First-principles data

With r2SCAN meta-GGA, we obtain for tetragonal Sr₂Zn₅Al₃ in P4̄m2 a mean Bader charge on strontium atoms of 1.34 e, a mean Bader charge on zinc atoms of -0.51 e and a mean Bader charge on aluminum atoms of -0.05 e.